{"formula": "Ge(110) with H termination away from the reaction site", "case": "reaction SiCl3* + H* → SiCl2* + HCl(g) (elimination from an adsorbed fragment; the group's Cl leaves with the other site's H) at two bonded surface atoms (Ge-SiCl3 and Ge-H), 1.36 nm² simulation cell", "xc": "r2SCAN+rVV10", "Cl-H distance at the transition state (a bond that the reaction forms) [Å]": 1.47, "Si-Cl distance at the transition state (a bond that the reaction breaks) [Å]": 2.79, "Ge-H distance at the transition state (a bond that the reaction breaks) [Å]": 1.91, "lower bound on the transition state's imaginary frequency [cm-1]": 281}